DFT results

formula	symmetry	system	theory	remark	total magnetic moment per atom [μ_B/atom]
rhombohedral LaNiO3 (lanthanum nickel oxide)	R-3c, no. 167	(11-20) facet, 5.4 Å thick film	r2SCAN meta-GGA	-	0.20
monoclinic ordered Ba0.5Sr0.5RuTeO6	C2, no. 5	-	r2SCAN meta-GGA	-	0.22
VGe3O8	Immm	-	DFT (PBEsol)	-	0.08
SrMnPdAs2	I-4m2	(100) surface, 8.3 Å film	optB86b-vdW	-	0.44
beta-Ni2P2O7(110) slab	-	14.9 Å thick film	BEEF-vdW	not the ground state	0.36
monoclinic MnNiS4 (manganese nickel sulfide)	C2/m, no. 12	ultrathin sheet, 2-layer	r2SCAN meta-GGA	-	0.49
CrCo3 intermetallic	-	(0001) surface slab, roughly 8 Å in thickness, outermost Co sites occupied by Ir	HSE12	doubtful: the run may have ended in a false, metastable or unconverged electronic or spin state	1.42
tetragonal Ba4MgCuGe4O14	P-4, no. 81	-	vdW-DF2	-	0.04
FePt2	P63/mmc	(11-20) surface, 8.6 Å film	DFT (PBEsol)	-	1.32
monoclinic K2VBr6 (potassium vanadium bromide)	C2/m, no. 12	-	HSE06 hybrid DFT	-	0.11
tetragonal TiNiAl2 intermetallic	P4/mmm, no. 123	(110) facet, 4.0 Å thick film	HSE06 hybrid DFT	-	0.22
monoclinic Ce6Ge3Br4Cl2	C2/m, no. 12	-	HSE06+D3(BJ)	-	0.40
CoAlGe	P4/nmm	(100) surface, 9.7 Å film	DFT-LDA	-	0.00
CoPt2O6 (cobalt platinum oxide)	-	(10-10) surface slab, approximately 13 Å thick, indexed in the ordered unit cell, with S on the outermost O sites	DFT (PBEsol)	doubtful	0.39
TiVFeCo	F-43m	(110) surface, 4.1 Å film	BEEF-vdW	-	0.00
orthorhombic U4CoPt3Sn2 intermetallic	Amm2, no. 38	-	r²SCAN+SOC	doubtful	0.76
MnNi2Ga3	P4/mmm	(110) surface, 7.7 Å film	r2SCAN meta-GGA	-	0.53
cubic USb (uranium antimonide)	Fm-3m, no. 225	-	r2SCAN meta-GGA	-	1.45
monoclinic ScCr2Te4 (scandium chromium telluride)	C2/m, no. 12	(010) facet, 9.9 Å thick film	DFT (PBEsol)	-	0.98
trigonal Cs2NaMnH6 (cesium sodium manganese hydride)	P-3m1, no. 164	-	r²SCAN+rVV10	-	0.20
tetragonal Co4Ni intermetallic	I4/m, no. 87	-	vdW-DF-C09	-	1.39
cubic V4AgTe8 (vanadium silver telluride)	F-43m, no. 216	(001) facet, 10.9 Å thick film	DFT (PBEsol)	-	0.47
LiMgPdSn-type TiFeCoSn(110) slab	-	6.3 Å thick film	r2SCAN meta-GGA	doubtful	0.81
cubic MnCo2Zn intermetallic	Fm-3m, no. 225	-	DFT-LDA	-	0.80
L10 CoNi	P4/mmm	(110) surface, 10.3 Å film	TM	-	1.26
rhombohedral HoOF(0001) slab	-	12.5 Å thick film	DFT (PBEsol)	-	1.33
GdGa3O6	C2/m	-	ωB97X	-	0.70
tetragonal EuHBr(100) slab	P4/nmm, no. 129	4.1 Å thick film	PBEsol+SOC	-	2.32
trigonal Li2UN2 (lithium uranium nitride)	P-3m1, no. 164	(10-11) facet, 10.5 Å thick film	r2SCAN meta-GGA	-	0.40
rhombohedral Rh2Co3 intermetallic	R-3m, no. 166	(10-11) facet, 11.2 Å thick film	optPBE-vdW	-	1.27
Ag14MnAu	P-1	-	DFT (PBEsol)	-	0.26
tetragonal WMo2Co2 intermetallic	I4mm, no. 107	-	DFT (PBEsol)	-	0.31